{"compound": "gaseous SnMe3Ph", "system": "name: trimethyl(phenyl)tin", "method": "binary-encounter-Bethe (BEB) theory on G0W0 levels//ωB97X-D3(BJ)", "remark": "not checked against measurements", "E(σ_max) for electron-impact ionization [eV]": 68}